First-principles data

a-InZnO (In:Zn = 2:1), O atom (bonded to 3 In and 1 Zn; 3.10 Å from the defect) at an O vacancy holding one H (charge +1; as H on metal; the missing O was bonded to 3 In; nearest metals In at 2.1 Å, In at 2.2 Å, In at 2.5 Å, Zn at 3.1 Å and Zn at 3.1 Å) by LAK on r2SCAN geometries (remark: such values missed their lab check; a learned potential made the glass) -> quadrupole coupling C_Q of ¹⁷O 4.58 MHz
a-InGaO (In:Ga = 1:5), O atom (neighbours Ga at 1.88 Å (which has 4 O), Ga at 1.93 Å (5 O), Ga at 1.95 Å (5 O); 2.73 Å from the defect) at an O vacancy holding two H (charge 0; as two H on metals; the missing O was bonded to 1 In and 2 Ga; nearest metals Ga at 1.6 Å, Ga at 2.1 Å, In at 2.4 Å, Ga at 3.2 Å and Ga at 3.6 Å) by HSE06 on r2SCAN geometries (remark: such values missed their lab check; a learned potential made the glass) -> quadrupole coupling C_Q of ¹⁷O 4.59 MHz, field-gradient asymmetry η 0.12
amorphous In-Zn oxide (In:Zn = 5:1), O atom (bonded to 4 In at 2.12 to 2.43 Å), defect-free, quenched sample 4 by r2SCAN with semicore states (remark: such values missed their lab check; a learned potential made the glass) -> quadrupole coupling C_Q of ¹⁷O 1.59 MHz
a-InGaO (In:Ga = 2:1), O atom (bonded to 3 In and 1 Ga; 3.24 Å from the defect) at an O vacancy (charge 0; the missing O was bonded to 2 In and 1 Ga; nearest metals Ga at 1.6 Å, In at 2.0 Å, In at 2.6 Å, In at 3.1 Å and In at 3.4 Å) by DFT-r2SCAN (remark: such values missed their lab check; a learned potential made the glass) -> quadrupole coupling C_Q of ¹⁷O 1.72 MHz, field-gradient asymmetry η 0.86
amorphous In-Ga-Zn oxide (In:Ga:Zn = 10:1:1), O atom (bonded to 2 In and 1 Zn; 3.81 Å from the defect) at an O vacancy with one H 2.5 Å away (charge -1; as H on metal; the missing O was bonded to 2 In and 1 Ga; the metals nearest to the vacant site are In at 1.4 Å, Ga at 1.6 Å, In at 2.2 Å, In at 3.2 Å and In at 3.5 Å) by DFT-r2SCAN (remark: such values missed their lab check; a learned potential made the glass; metals trap two of the electrons, and in HSE06 such forms are almost never as stable as charge +1) -> quadrupole coupling C_Q of ¹⁷O 3.56 MHz, field-gradient asymmetry η 0.10
a-In–Ga–Zn–O with cation ratio In:Ga:Zn = 2:1:2, O atom (bonded to 1 In, 2 Ga and 1 Zn; 3.33 Å from the defect) at an O vacancy (charge +2; the missing O was bonded to 2 In and 1 Ga; nearest metals Ga at 2.0 Å, In at 2.4 Å, In at 2.4 Å, Zn at 3.1 Å and Ga at 3.3 Å) by LAK on r2SCAN geometries (remark: such values missed their lab check; a learned potential made the glass) -> quadrupole coupling C_Q of ¹⁷O 1.18 MHz
a-InZnO (In:Zn = 1:3), O atom (bonded to 4 Zn at 1.89 to 2.08 Å), defect-free, quenched sample 5 by r2SCAN with semicore states (remark: such values missed their lab check; a learned potential made the glass) -> quadrupole coupling C_Q of ¹⁷O 2.45 MHz
a-InGaO (In:Ga = 1:1), O atom (bonded to 1 In and 2 Ga; 2.36 Å from the defect) at an O vacancy with one H 2.1 Å away (charge -1; as H on metal; the missing O was bonded to 1 In and 2 Ga; the metals nearest to the vacant site are Ga at 1.4 Å, In at 1.7 Å, Ga at 2.5 Å, Ga at 3.4 Å and Ga at 3.4 Å) by HSE06 on r2SCAN geometries (remark: such values missed their lab check; a learned potential made the glass; the structure isn't a minimum in HSE06; metals trap two of the electrons, and in HSE06 such forms are almost never as stable as charge +1) -> quadrupole coupling C_Q of ¹⁷O 4.36 MHz
amorphous Ga-Zn oxide (Ga:Zn = 2:1), O atom (bonded to 3 Ga; 3.81 Å from the defect) at an O vacancy (charge +2; the missing O was bonded to 2 Ga and 1 Zn; nearest metals Zn at 2.6 Å, Zn at 3.0 Å, Ga at 3.1 Å, Ga at 3.2 Å and Ga at 3.6 Å) by DFT-r2SCAN (remark: such values missed their lab check; a learned potential made the glass) -> quadrupole coupling C_Q of ¹⁷O 5.32 MHz, field-gradient asymmetry η 0.79
a-In–Ga–Zn–O with cation ratio In:Ga:Zn = 2:3:1, O atom (bonded to 3 In and 1 Zn at 2.01 to 2.26 Å), defect-free, quenched sample 3 by r2SCAN with semicore states (remark: such values missed their lab check; a learned potential made the glass) -> quadrupole coupling C_Q of ¹⁷O -1.76 MHz
amorphous Ga2O3, O atom (bonded to 3 Ga; 2.52 Å from the defect) at an O vacancy with one H 3.0 Å away (charge -1; as H on metal; the missing O was bonded to 3 Ga; the metals nearest to the vacant site are Ga at 1.0 Å, Ga at 1.8 Å, Ga at 2.5 Å, Ga at 3.0 Å and Ga at 3.2 Å) by HSE06 on r2SCAN geometries (remark: such values missed their lab check; a learned potential made the glass; metals trap two of the electrons; includes a lasting rearrangement of the glass) -> quadrupole coupling C_Q of ¹⁷O 3.38 MHz
am-InGaZnO₄, O atom (bonded to 2 In and 1 Zn; 3.38 Å from the defect) at an O vacancy holding one H (charge -1; as H on metal; the missing O was bonded to 1 In, 1 Ga and 1 Zn; nearest metals Zn at 1.7 Å, In at 1.9 Å, Ga at 2.3 Å, Ga at 2.6 Å and Ga at 3.1 Å) by LAK on r2SCAN geometries (remark: such values missed their lab check; a learned potential made the glass; it may ionize in a larger cell; metals trap two of the electrons, and in HSE06 such forms are almost never as stable as charge +1) -> quadrupole coupling C_Q of ¹⁷O 4.80 MHz
a-GaZnO (Ga:Zn = 1:2), O atom (bonded to 1 Ga and 3 Zn at 1.84 to 2.09 Å) (the higher in coupling of 2 such), defect-free, quenched sample 5 by r2SCAN with semicore states (remark: such values missed their lab check; a learned potential made the glass) -> quadrupole coupling C_Q of ¹⁷O -2.70 MHz
amorphous In-Ga-Zn oxide (In:Ga:Zn = 2:1:3), O atom (bonded to 2 In and 1 Zn; to 3 In and 1 Zn without the defect; 3.31 Å from the defect) at an O vacancy holding one H (charge -1; as H on metal; the missing O was bonded to 2 In and 2 Zn; nearest metals Zn at 1.7 Å, In at 1.8 Å, Zn at 2.0 Å, In at 2.4 Å and In at 3.5 Å) by LAK on r2SCAN geometries (remark: such values missed their lab check; a learned potential made the glass; it may ionize in a larger cell; metals trap two of the electrons, and in HSE06 such forms are almost never as stable as charge +1) -> quadrupole coupling C_Q of ¹⁷O 5.17 MHz
a-InZnO (In:Zn = 1:1), O atom (bonded to 3 In and 1 Zn at 2.02 to 2.44 Å), defect-free, quenched sample 7 by r2SCAN with semicore states (remark: such values missed their lab check; a learned potential made the glass) -> quadrupole coupling C_Q of ¹⁷O 2.93 MHz
a-In–Ga–Zn–O with cation ratio In:Ga:Zn = 1:1:2, O atom (bonded to 2 Ga and 1 Zn; 3.32 Å from the defect) at an O vacancy (charge 0; the missing O was bonded to 2 Ga and 1 Zn; nearest metals Ga at 1.5 Å, Ga at 1.7 Å, Zn at 2.0 Å, Zn at 3.5 Å and Ga at 3.6 Å) by DFT-r2SCAN (remark: such values missed their lab check; a learned potential made the glass) -> quadrupole coupling C_Q of ¹⁷O 5.38 MHz, field-gradient asymmetry η 0.55
a-InGaO (In:Ga = 1:2), O atom (bonded to 3 In and 1 Ga at 2.00 to 2.32 Å), defect-free, quenched sample 7 by LAK on r2SCAN geometries (remark: such values missed their lab check; a learned potential made the glass; the sign means little, as η is near 1) -> quadrupole coupling C_Q of ¹⁷O -1.75 MHz
a-In–Ga–Zn–O with cation ratio In:Ga:Zn = 1:3:6, O atom (bonded to 1 Ga and 2 Zn; 3.47 Å from the defect) at an O vacancy with one H 4.0 Å away (charge -1; as H on metal; the missing O was bonded to 2 Ga and 2 Zn; the metals nearest to the vacant site are Ga at 1.3 Å, Zn at 1.8 Å, Zn at 2.0 Å, Zn at 3.1 Å and Ga at 3.6 Å) by DFT-r2SCAN (remark: such values missed their lab check; a learned potential made the glass; metals trap two of the electrons, and in HSE06 such forms are almost never as stable as charge +1; includes a lasting rearrangement of the glass; the sign means little, as η is near 1) -> quadrupole coupling C_Q of ¹⁷O 3.85 MHz, field-gradient asymmetry η 0.90
a-In–Ga–Zn–O with cation ratio In:Ga:Zn = 5:1:6, O atom (bonded to 1 In and 3 Zn; 3.03 Å from the defect) at interstitial H (charge -1; as a hydroxyl; nearest metals Zn at 2.3 Å, Zn at 2.6 Å, In at 2.7 Å, In at 2.9 Å and In at 2.9 Å) by HSE06 on r2SCAN geometries (remark: such values missed their lab check; a learned potential made the glass; it may ionize in a larger cell; metals trap two of the electrons, and in HSE06 such forms are almost never as stable as charge +1; includes a lasting rearrangement of the glass) -> quadrupole coupling C_Q of ¹⁷O -2.54 MHz
a-In–Ga–Zn–O with cation ratio In:Ga:Zn = 1:1:4, O atom (bonded to 1 In and 2 Zn; to 1 In and 3 Zn without the defect; 3.02 Å from the defect) at interstitial H (charge +1; as a hydroxyl; nearest metals Zn at 2.4 Å, Zn at 2.4 Å, Zn at 2.5 Å, Zn at 2.7 Å and In at 2.7 Å) by LAK on r2SCAN geometries (remark: such values missed their lab check; a learned potential made the glass; the sign means little, as η is near 1) -> quadrupole coupling C_Q of ¹⁷O 2.61 MHz
amorphous Ga-Zn oxide (Ga:Zn = 5:1), O atom (bonded to 2 Ga and 1 Zn; 2.39 Å from the defect) at an O vacancy (charge +2; the missing O was bonded to 2 Ga and 1 Zn; nearest metals Zn at 2.1 Å, Ga at 2.4 Å, Ga at 2.6 Å, Ga at 2.9 Å and Ga at 3.2 Å) by DFT-r2SCAN (remark: such values missed their lab check; a learned potential made the glass) -> quadrupole coupling C_Q of ¹⁷O 6.76 MHz, field-gradient asymmetry η 0.22
a-In–Ga–Zn–O with cation ratio In:Ga:Zn = 3:1:2, O atom (bonded to 3 In and 1 Zn; 3.32 Å from the defect) at interstitial H (charge -1; as H on metal; nearest metals Zn at 1.6 Å, Zn at 1.8 Å, Zn at 3.0 Å, Zn at 3.6 Å and Ga at 3.7 Å) by LAK on r2SCAN geometries (remark: such values missed their lab check; a learned potential made the glass; usually not the lowest form at this charge; includes a lasting rearrangement of the glass) -> quadrupole coupling C_Q of ¹⁷O 2.10 MHz
a-In–Ga–Zn–O with cation ratio In:Ga:Zn = 1:2:1, O atom (bonded to 1 Ga and 3 Zn at 1.89 to 2.12 Å), defect-free, quenched sample 5 by LAK on r2SCAN geometries (remark: such values missed their lab check; a learned potential made the glass) -> quadrupole coupling C_Q of ¹⁷O -3.10 MHz
a-In–Ga–Zn–O with cation ratio In:Ga:Zn = 1:4:1, O atom (bonded to 2 In, 1 Ga and 1 Zn; 3.09 Å from the defect) at an O vacancy holding two H (charge 0; as two H on metals; the missing O was bonded to 1 In, 1 Ga and 1 Zn; nearest metals Zn at 2.1 Å, Ga at 2.2 Å, In at 2.6 Å, Ga at 2.8 Å and Zn at 3.1 Å) by LAK on r2SCAN geometries (remark: such values missed their lab check; a learned potential made the glass) -> quadrupole coupling C_Q of ¹⁷O 3.29 MHz